{"formula": "tetragonal MgRu2Al3", "sg": "P4/mmm", "xc": "r²SCAN", "remark": "doubtful", "electronic density of states near the Fermi level (within about 0.4 eV) [states/eV per atom]": 0.248}
{"formula": "hexagonal In2TeSe", "sg": "P63mc", "case": "isolated sheet, 2 layers", "xc": "MACE-MPA-0+D3(BJ) (machine-learned potential)", "cleaving energy [J/m²]": 0.31}
{"formula": "monoclinic Cu2RhSe4 (001)", "sg": "P2/m", "case": "17.1 Å film", "xc": "HSEsol", "electronic density of states near the Fermi level (within about 0.2 eV) [states/eV per atom]": 0.314}
{"formula": "CaLa3Fe4O12", "sg": "Pm", "xc": "HSE06", "electronic density of states near the Fermi level (within about 0.4 eV) [states/eV per atom]": 0.098, "spin polarisation in the vicinity of the Fermi level [%]": 100, "largest local spin magnetic moment μ_spin [μ_B]": 4.047}
{"formula": "tetragonal Cs2HgSnTe4", "sg": "I-42m", "xc": "HISS", "theoretical Eg (direct) [eV]": 2.193, "hole eff. mass (directional harmonic avg.) [mₑ]": 0.596}
{"formula": "trigonal Mg3Cd3Se5Te", "sg": "P3m1", "case": "substitutional P impurity at the Se site (P_Se) (site 5 of 5), 1 in 20", "xc": "r2SCAN+D4", "substitutional energy [eV]": 3.02}
{"formula": "Ca2RuSi2", "sg": "C2/m", "case": "Ge substituting for Si (3-fold site), 1 in 12", "xc": "PBEsol", "substitutional energy [eV]": 0.20}
{"formula": "RhNi3", "sg": "Pmmn", "case": "(001) surface, 8.8 Å film", "xc": "r²SCAN", "electronic density of states near the Fermi level (within about 0.2 eV) [states/eV per atom]": 1.176, "spin polarisation in the vicinity of the Fermi level [%]": -69.82, "largest local spin magnetic moment μ_spin [μ_B]": 1.068}
{"formula": "gamma′-Pt3Al", "case": "substitutional Pd impurity at the Al site (Pd_Al), 25% Pd", "xc": "HSE06", "electronic density of states near the Fermi level (within about 0.4 eV) [states/eV per atom]": 0.658}
{"formula": "LaRu2GeN", "sg": "Cmcm", "xc": "rev-vdW-DF2", "electronic density of states near the Fermi level (within about 0.2 eV) [states/eV per atom]": 0.476}
{"formula": "orthorhombic Al5NP4", "sg": "Imm2", "xc": "r²SCAN", "effective mass of electrons [mₑ]": 0.42}
{"formula": "orthorhombic MgYAl4", "sg": "Immm", "xc": "MS-B86bl", "electronic density of states near the Fermi level (within about 0.2 eV) [states/eV per atom]": 0.352}
{"formula": "Pb2SnSTeSe", "sg": "Cm", "xc": "r²SCAN", "remark": "doubtful: it includes the strain energy of another functional's geometry", "enthalpy of formation [eV atom⁻¹]": -0.50}
{"formula": "trigonal V4Au2CN", "sg": "P-3m1", "xc": "PBEsol", "electronic density of states near the Fermi level (within about 0.4 eV) [states/eV per atom]": 0.656}
{"formula": "monoclinic Rb3LaCl6 (010)", "sg": "C2/m", "case": "12.0 Å film", "xc": "PET-OMAD-S (machine-learned potential)", "surface energy γ [J/m²]": 0.13}
{"formula": "orthorhombic CdMg3S3Se", "sg": "Amm2", "xc": "r²SCAN", "density [g cm⁻³]": 3.103, "average nearest-neighbor distance [Å]": 2.481, "unit-cell parameter a [Å]": 4.084, "b [Å]": 8.196, "lattice parameter c [Å]": 11.52, "Mg–neighbour distance averaged over the 4 closest atoms [Å]": 2.482}